Simulation summary

We ran the study of adsorption in HSE06 (starting from r2SCAN's structures) on the (111) surface of Sb2O3 [Fd-3m] (remark: at this coverage) and found that its H adsorption energy (HSE06) is 1.54 eV.
We ran the study of adsorption in HSE06 (starting from r2SCAN's structures) on monoclinic Hf<sub>4</sub>C<sub>2</sub>O(100) surface [C2/m] and found that its H adsorption energy (HSE06) is -1.50 eV.
We ran the study of adsorption in HSE06 (starting from r2SCAN's structures) on hexagonal Ca<sub>2</sub>Pt<sub>8</sub>Si(10-10) surface [P-6m2] and found that its H adsorption energy (HSE06) is -1.288 eV, its HSE06 adsorption energy of CO is -2.28 eV and its HSE06 adsorption energy difference E<sub>ads</sub>(H) − E<sub>ads</sub>(CO) is 1.00 eV.
When hexagonal YNi<sub>4</sub>In<sub>6</sub>(20-21) surface [P-6m2] is calculated with the study of adsorption in HSE06 (starting from r2SCAN's structures) (remark: on one of two sides that nearly tie), the H adsorption energy (HSE06) is -0.53 eV, the HSE06 adsorption energy of CO is -1.649 eV and the HSE06 adsorption energy difference E<sub>ads</sub>(H) − E<sub>ads</sub>(CO) is 1.12 eV.
When monoclinic ScZr<sub>4</sub>N<sub>4</sub>(31-2) surface [C2/m] is calculated with the study of adsorption in HSE06 (starting from r2SCAN's structures), the H adsorption energy (HSE06) is -0.73 eV.
When hexagonal Zr<sub>5</sub>Pb<sub>3</sub>S(0001) surface [P6<sub>3</sub>/mcm] is calculated with the study of adsorption in HSE06 (starting from r2SCAN's structures), the H adsorption energy (HSE06) is -0.95 eV.
When the (010) surface of CuGePS [Pca21] (slab: large) is calculated with the study of adsorption in HSE06 (starting from r2SCAN's structures) (remark: at this coverage), the H adsorption energy (HSE06) is 0.99 eV.
We ran the study of adsorption in HSE06 (starting from r2SCAN+rVV10's structures) on the (0001) surface of Mg2Ga2Te5 [P-3m1] (remark: at this coverage) and found that its H adsorption energy (HSE06) is 1.54 eV.